At the MACE-MPA-0 (machine-learned potential) level, Lu2AlSn3O6 in C2/m (remark: without LO-TO splitting) shows a highest Γ-point phonon frequency of 486 cm-1.